LaY3S6 (No. 11), (100)-oriented surface, S-terminated, with Y and S beneath, from the bulk band edges / hybrid DFT (HSE06) / ionization energy: 5.7 eV
Sr2RuO5 (No. 62), (101)-oriented surface, terminated by 2 O, with Sr, O and Sr2RuO3 beneath, from the bulk band edges / DFT (r2SCAN) / ionization energy: 4.3 eV